| crystal | symmetry | case | method | result |
|---|---|---|---|---|
| tetragonal Y2Pt3PdGe4 | P-4m2, tetragonal | - | OFR2 | average DOS within approximately ±0.4 eV of the Fermi level 0.483 states/eV per atom |
| tetragonal HfIrGa5 | P4/mmm, tetragonal | neutral Ga-on-Ir antisite defect (GaIr), supercell size: 28 atoms | GGA-PBEsol | average DOS within approximately ±0.4 eV of the Fermi level 0.341 states/eV per atom |
| tetragonal Cr8Co | I4/mmm, tetragonal | neutral N interstitial defect (N_i), supercell size: 27 atoms | MVS | average DOS within approximately ±0.4 eV of the Fermi level 0.857 states/eV per atom; DOS spin polarization near E_F -4.20 %; net magnetic moment of the simulation cell (spin only) 8.004 μ_B; largest atomic spin magnetic moment 1.827 μ_B |
| hexagonal ZrTiCSe | P63mc, hexagonal | - | HSE | average DOS within approximately ±0.4 eV of the Fermi level 0.223 states/eV per atom |